Computed values

compound & case & theory & remark & log10 of the uptake rate on Mo(110) over that on AlN (150 °C) & log10 of the uptake rate on Mo(110) over that on AlN (250 °C) & log10 of the uptake rate on Mo(110) over that on AlN (350 °C) \\
\hline
Mo(110) (bare) vs. AlN(0001) (top Al atoms: 75% NH2, 25% NH3) & initial uptake of tetrakis(dimethylamido)molybdenum with no inhibitor, precursor partial pressure 10 Pa & transition-state theory on rev-vdW-DF2//r2SCAN+rVV10 (no better than guessing on published processes) & this method missed its lab check on sticking probabilities; first steps on ideal surfaces, not a film's selectivity; this approach missed its lab check on selectivity; uptake on AlN may be too low; uptake on Mo(110) may be too high & 23.2 & 20.4 & 18.5 \\